{"formula": "CuVO2", "sg": "R-3m, no. 166", "case": "temperature: 300, grain: 50", "xc": "Boltzmann equation in PET-OMat, on a structure that the potential relaxed and DFT didn't", "fractional contribution of the wave-like channel to κph at room temperature from the BTE using a machine-learning potential (MLP) [%]": 1.19, "relative contribution of four-phonon processes to the scattering of heat-carrying modes at room temperature, from the Boltzmann transport equation with a machine-learned potential [%]": 17.7, "MFP below which phonons contribute 50% of κ_lat at room temperature (ML potential, BTE) [nm]": 17.0, "a-axis lattice thermal conductivity at room temperature (BTE, machine-learned potential) [W/m·K]": 12.87, "κL along b at room temperature (BTE, MLIP) [W/m·K]": 12.87, "c-axis lattice thermal conductivity at room temperature from the Boltzmann transport equation with a machine-learned potential [W/m·K]": 22.57}
{"formula": "Sc4SiSe3", "sg": "I4/mmm", "xc": "phonons alone in r²SCAN, at 300 K", "electronic mean free path ℓ at room temperature [nm]": 7.6, "r2SCAN electron-phonon resistivity at room temperature, SOC-corrected where applicable [μΩ·cm]": 23.32}
{"formula": "ErGaO3", "sg": "P63cm", "xc": "r2SCAN", "bulk modulus B0 [GPa]": 184}
{"formula": "RbGe3As3", "sg": "Pnma, no. 62", "case": "temperature: 300", "xc": "derived from AMSET without the carriers' screening of phonons (r²SCAN's bands fitted to HSE06's, with spin-orbit coupling), and from the phonons' Boltzmann equation (r²SCAN)", "ZT_max (p-type, T = 300 K, calculated κph)": 0.07}
{"formula": "BePt4S5", "sg": "I-4m2, no. 119", "xc": "r2SCAN", "shear modulus [GPa]": 40, "Young's modulus E [GPa]": 108}
{"formula": "K2Se3", "sg": "Cmc21", "xc": "HSE06", "calculated direct band gap [eV]": 1.62, "calculated SOC-corrected band gap [eV]": 1.49}
{"formula": "Ir3In3Ge4", "sg": "Im-3m, no. 229", "xc": "r2SCAN", "shear modulus [GPa]": 56, "Young's modulus E [GPa]": 147}
{"formula": "Ag2MgGeTe4", "sg": "Pc, no. 7", "xc": "r²SCAN's bands fitted to HSE06's (with spin-orbit coupling)", "energy gap Eg of the band structure used, at the HSE06+SOC level [eV]": 1.06}
{"formula": "HgSiO3", "sg": "R-3, no. 148", "xc": "r²SCAN0", "calculated band-gap energy [eV]": 5.70}
{"formula": "NiMnO2F2", "sg": "P2/c", "xc": "Boltzmann equation in r²SCAN+U", "remark": "without scattering by spins", "lattice thermal conductivity anisotropy κ_max/κ_min at room temperature (r2SCAN+U, BTE)": 1.45, "lowest directional κL at room temperature (r2SCAN+U, phonon BTE) [W/m·K]": 13.32, "average lattice thermal conductivity at room temperature (r2SCAN+U) [W/m·K]": 15.5}
{"formula": "LiZnGa", "sg": "P63/mmc, no. 194", "case": "(10-12) surface", "xc": "r2SCAN", "specific surface energy [J/m2]": 0.70}
{"formula": "Ag7TlSe", "sg": "I4/mmm", "xc": "r²SCAN+rVV10", "ΔHf [eV per atom]": -0.09}